Simulation summary

With DFT-r2SCAN, we obtain for CoFeGaV (F-43m) a net spin moment of 0.00 μ_B/atom.
With DFT-r2SCAN, we obtain for Al2AuCuO4 (P-6m2) a net spin moment of 0.00 μ_B/atom.